Simulation summary

When orthorhombic Zr₃SiC (Cmcm) is calculated with r²SCAN, the computed electronic band gap is 0.0 eV. We ran HSE on Rb2AgVSe4 (Fddd) and found that its computed lowest direct bandgap is 2.09 eV. When cubic LiBiS₂ (Fd3̄m) is calculated with a fit to the RPA's screening (on r2SCAN's bands), the inverse screening length is 1.22 Å⁻¹. When tetragonal Ti₂CN (P4/mmm) is calculated with r²SCAN, the volume per atom is 10 Å³/atom.